Calculated properties

Crystal; Symmetry; System; Theory; Lowest optical phonon at the zone centre (negative if imaginary) [cm⁻¹]
AsCo₂S₂Sb; P2₁; uniaxial strain ε = +1% along [001]; HSE06 hybrid DFT; 131.9